Calculated properties

formula & symmetry & system & method & remark & result \\
\hline
monoclinic NiSr2I6 & C2/m & - & PBEsol+DMFT & - & largest lasting moment of a d shell in the paramagnet 1.901 μB; largest instantaneous moment of a d shell 1.931 μB \\
tetragonal ZnCuTi4 & P4/mmm & - & PBEsol+DMFT & - & largest lasting moment of a d shell in the paramagnet 0.128 μB; largest instantaneous moment of a d shell 1.695 μB; mass enhancement of the quasiparticles 1.179 \\
VTaC & R3m & - & PBEsol+DMFT & - & largest lasting moment of a d shell in the paramagnet 0.232 μB; largest instantaneous moment of a d shell 1.808 μB; mass enhancement of the quasiparticles 1.168 \\
tetragonal AuMnHf2 & P4/mmm & - & PBEsol+DMFT & - & largest lasting moment of a d shell in the paramagnet 0.227 μB; largest instantaneous moment of a d shell 1.792 μB; mass enhancement of the quasiparticles 1.127 \\
tetragonal Zn2PdCoN & P4/mmm & - & PBEsol+DMFT & - & largest lasting moment of a d shell in the paramagnet 0.447 μB; largest instantaneous moment of a d shell 1.453 μB; mass enhancement of the quasiparticles 1.621 \\
hexagonal AlNi2Zr & P63/mmc & - & PBEsol+DMFT & - & largest lasting moment of a d shell in the paramagnet 0.031 μB; largest instantaneous moment of a d shell 1.013 μB; mass enhancement of the quasiparticles 1.108 \\
2H-NbS2 & P63/mmc & +1.2% biaxial strain in the (0001) plane & PBEsol+DMFT & - & largest lasting moment of a d shell in the paramagnet 0.266 μB; largest instantaneous moment of a d shell 1.693 μB; mass enhancement of the quasiparticles 1.199 \\
orthorhombic GaNi4Hf & Cmmm & - & PBEsol+DMFT & - & largest lasting moment of a d shell in the paramagnet 0.065 μB; largest instantaneous moment of a d shell 1.019 μB; mass enhancement of the quasiparticles 1.306 \\
tetragonal CoFeSrSi2 & I-4m2 & +0.75% biaxial strain in the (001) plane & PBEsol+DMFT & - & largest lasting moment of a d shell in the paramagnet 0.300 μB; largest instantaneous moment of a d shell 1.704 μB; mass enhancement of the quasiparticles 1.325 \\
monoclinic Mn2Pb2S3Te & Pm & - & PBEsol+DMFT & - & largest lasting moment of a d shell in the paramagnet 4.734 μB; largest instantaneous moment of a d shell 4.763 μB \\
tetragonal Sn2Ti & I4/mmm & - & PBEsol+DMFT & - & largest lasting moment of a d shell in the paramagnet 0.340 μB; largest instantaneous moment of a d shell 1.717 μB; mass enhancement of the quasiparticles 1.231 \\
NbVN2 & Imm2 & -1.2% uniaxial strain along [001] & PBEsol+DMFT & - & largest lasting moment of a d shell in the paramagnet 0.081 μB; largest instantaneous moment of a d shell 1.666 μB; mass enhancement of the quasiparticles 1.192 \\
tetragonal Nb2Ge & P4/nmm & - & PBEsol+DMFT & - & largest lasting moment of a d shell in the paramagnet 0.071 μB; largest instantaneous moment of a d shell 1.740 μB; mass enhancement of the quasiparticles 1.104 \\
tetragonal InNbSc & I4mm & - & PBEsol+DMFT & - & largest lasting moment of a d shell in the paramagnet 0.282 μB; largest instantaneous moment of a d shell 1.839 μB; mass enhancement of the quasiparticles 1.176 \\
MoP & P-6m2 & +3.6% shear strain between [11-20] and [0001] & PBEsol+DMFT & - & largest lasting moment of a d shell in the paramagnet 0.081 μB; largest instantaneous moment of a d shell 1.716 μB; mass enhancement of the quasiparticles 1.090 \\
FeCo2NiB2 & Fmm2 & - & PBEsol+DMFT & - & largest lasting moment of a d shell in the paramagnet 1.396 μB; largest instantaneous moment of a d shell 2.122 μB; mass enhancement of the quasiparticles 2.251 \\
epsilon-Ti2N & P42/mnm & - & PBEsol+DMFT & - & largest lasting moment of a d shell in the paramagnet 0.071 μB; largest instantaneous moment of a d shell 1.561 μB; mass enhancement of the quasiparticles 1.183 \\
L12 Pt3Ni & - & - & PBEsol+DMFT & - & largest lasting moment of a d shell in the paramagnet 0.500 μB; largest instantaneous moment of a d shell 1.075 μB; mass enhancement of the quasiparticles 1.767 \\
rhombohedral V2TaC2 & R-3m & - & PBEsol+DMFT & - & largest lasting moment of a d shell in the paramagnet 0.152 μB; largest instantaneous moment of a d shell 1.778 μB; mass enhancement of the quasiparticles 1.210 \\
BiCrO3 & R3c & - & PBEsol+DMFT & - & largest lasting moment of a d shell in the paramagnet 2.900 μB; largest instantaneous moment of a d shell 3.040 μB \\
NiAuSn4 & P4/mmm & - & PBEsol+DMFT & - & largest lasting moment of a d shell in the paramagnet 0.053 μB; largest instantaneous moment of a d shell 0.952 μB; mass enhancement of the quasiparticles 1.074 \\
orthorhombic Ag2Pt3CoSc2 & Fmmm & - & PBEsol+DMFT & - & largest lasting moment of a d shell in the paramagnet 0.760 μB; largest instantaneous moment of a d shell 1.518 μB; mass enhancement of the quasiparticles 2.003 \\
Ba2RuAlO6 & Fm-3m & +4.5% shear strain between [110] and [001] & PBEsol+DMFT & not the ground state & largest lasting moment of a d shell in the paramagnet 2.297 μB; largest instantaneous moment of a d shell 2.625 μB \\
HfNiZn2 & F-43m & on the lattice of HfPdZn2 & PBEsol+DMFT & - & largest lasting moment of a d shell in the paramagnet 0.091 μB; largest instantaneous moment of a d shell 1.006 μB; mass enhancement of the quasiparticles 1.161 \\